Calculated properties

- a shorted capacitor of wurtzite Al0.67Sc0.33N (0001) on Pt(111) and under Zr-ended ZrN(111), 8 cation planes thick, ordered alloy with zigzag chains of the rarer cation, fcc Pt and rock-salt ZrN strained to fit the film, abrupt single-domain model: r2SCAN+rVV10 (remark: not checked against measurements) lower principal strain of the bottom electrode to fit the film (positive if tensile) 1.3 %, higher principal strain of the bottom electrode to fit the film (positive if tensile) 1.8 %, lower principal strain of the top electrode to fit the film (positive if tensile) 0.5 %, higher principal strain of the top electrode to fit the film (positive if tensile) 1.0 %